DFT results

1. hafnium cobalt boride HfCo2B2 [I4/mmm]: PET-OMat-S (machine-learned potential) second-order elastic constant C44 188.9 GPa, Poisson's ratio (Voigt–Reuss–Hill average) 0.234, longitudinal sound speed in the polycrystalline material 6.638 km/s, S-wave velocity of the polycrystalline material 3.910 km/s, elastic Debye temperature θD 595.8 K